Simulation summary

We ran r2SCAN on a neutral Cr vacancy (site 3 of 3) in TlCr5S8 [C2/m] (28-atom cell) (remark: not the ground state) and found that its mean outward NN displacement Δr around the defect is 0.095 Å and its largest atomic shift in the host crystal is 0.643 Å.